First-principles data

Task: estimate the r²SCAN result for C40 NbSi2 (0001) (8.8 Å film).
Answer: vacuum work function 4.00 eV
Experimentally, NbSi2 (P6222) has a work function of 4.2 eV.

Task: estimate the r²SCAN result for AgNi2La2 (101) (P4/mbm, no. 127) (6.8 Å film).
Answer: vacuum work function 2.64 eV

Task: estimate the LDA result for the (001) surface of IrPt8 (I4/mmm) (3.9 Å film).
Answer: vacuum work function 5.83 eV

Q: What does GGA-PBEsol give for a (110)-oriented film of AlRu2Mo (about 8 Å thick, with Cu for the outermost Ru)?
A: The vacuum work function is 4.50 eV.

Task: estimate the r²SCAN result for the (100) surface of Cs2NbCl4I2 (I4/mmm) (3.9 Å film).
Answer: vacuum work function 4.17 eV

Task: estimate the LDA result for ordered Ta0.5Nb1.5C (100) (Pmn2_1, no. 31) (9.2 Å film).
Answer: vacuum work function 3.38 eV

Q: What does LDA give for Au3Sc (001) (Pmmn, no. 59) (14.9 Å film)?
A: The vacuum work function is 4.81 eV.

Task: estimate the r²SCAN result for L12 Ni3Ge (111) (10.2 Å film).
Answer: vacuum work function 4.91 eV